* CrSnSe$_2$ in #1: r2SCAN 3d orbital population per Cr atom (occupied states) 4.8, band center ε_3d − E$_{VBM}$ of occupied Cr states -2.17 eV, 5s orbital population per Sn atom (occupied states) 1.8, band center ε_5s − E$_{VBM}$ of occupied Sn states -5.89 eV, 5p orbital population per Sn atom (occupied states) 1.9, 4p orbital population per Se atom (occupied states) 4.6
* LuAg$_4$ in #87: r2SCAN 5d orbital population per Lu atom (occupied states) 2.4, band center ε_5d − E$_F$ of occupied Lu states -2.66 eV, 4f orbital population per Lu atom (occupied states) 14, band center ε_4f − E$_F$ of occupied Lu states -5.37 eV, 4d orbital population per Ag atom (occupied states) 9.8, band center ε_4d − E$_F$ of occupied Ag states -5.11 eV
* YPd$_2$Pt$_3$ in #191: r2SCAN 4d orbital population per Y atom (occupied states) 1.8, band center ε_4d − E$_F$ of occupied Y states -3.10 eV, 4d orbital population per Pd atom (occupied states) 9.3, band center ε_4d − E$_F$ of occupied Pd states -3.08 eV, 5d orbital population per Pt atom (occupied states) 9.0, band center ε_5d − E$_F$ of occupied Pt states -3.40 eV
* cubic pyrochlore Bi$_2$Ti$_2$O$_7$: r2SCAN 2p orbital population per O atom (occupied states) 5.0, band center ε_2p − E$_{VBM}$ of occupied O states -2.31 eV
* BaPt(BO$_3$)$_2$ in #148: r2SCAN 2p orbital population per O atom (occupied states) 5.0, band center ε_2p − E$_{VBM}$ of occupied O states -3.63 eV
* Ni$_2$RhSe$_4$ in #2: r2SCAN 3d orbital population per Ni atom (occupied states) 8.7, band center ε_3d − E$_F$ of occupied Ni states -2.18 eV, 4d orbital population per Rh atom (occupied states) 8.0, band center ε_4d − E$_F$ of occupied Rh states -2.92 eV, 4p orbital population per Se atom (occupied states) 4.4, band center ε_4p − E$_F$ of occupied Se states -4.20 eV
* YPtCuAl$_2$ in #107: r2SCAN 4d orbital population per Y atom (occupied states) 2.0, band center ε_4d − E$_F$ of occupied Y states -2.50 eV, 5d orbital population per Pt atom (occupied states) 9.1, band center ε_5d − E$_F$ of occupied Pt states -4.00 eV, 3d orbital population per Cu atom (occupied states) 9.7, band center ε_3d − E$_F$ of occupied Cu states -3.62 eV
* La$_4$As$_2$O$_3$S$_6$ in #45: r2SCAN 4p orbital population per As atom (occupied states) 2.4, band center ε_4p − E$_{VBM}$ of occupied As states -3.44 eV, 2p orbital population per O atom (occupied states) 4.7, band center ε_2p − E$_{VBM}$ of occupied O states -2.80 eV, 3p orbital population per S atom (occupied states) 4.5, band center ε_3p − E$_{VBM}$ of occupied S states -2.13 eV
* NbGe in #19: r2SCAN 4d orbital population per Nb atom (occupied states) 4.3, band center ε_4d − E$_F$ of occupied Nb states -2.26 eV, 4s orbital population per Ge atom (occupied states) 1.3, band center ε_4s − E$_F$ of occupied Ge states -9.07 eV, 4p orbital population per Ge atom (occupied states) 2.7, band center ε_4p − E$_F$ of occupied Ge states -3.45 eV
* CrIrTe4 in C2/m: r²SCAN+rVV10 5p orbital population per Te atom (occupied states) 4.2, band center ε_5p − E$_F$ of occupied Te states -3.05 eV
* Na$_3$Sc$_2$PuTe$_6$ in #12: r²SCAN+rVV10 3d orbital population per Sc atom (occupied states) 1.6, band center ε_3d − E$_{VBM}$ of occupied Sc states -2.23 eV, 6d orbital population per Pu atom (occupied states) 2.2, 5f orbital population per Pu atom (occupied states) 5.4, band center ε_5f − E$_{VBM}$ of occupied Pu states -0.74 eV, 5s orbital population per Te atom (occupied states) 1.7
* Sc$_3$PdZn$_8$ in #160: r2SCAN 3d orbital population per Sc atom (occupied states) 2.2, band center ε_3d − E$_F$ of occupied Sc states -1.69 eV, 4d orbital population per Pd atom (occupied states) 9.4, band center ε_4d − E$_F$ of occupied Pd states -3.18 eV, 3d orbital population per Zn atom (occupied states) 10, band center ε_3d − E$_F$ of occupied Zn states -7.67 eV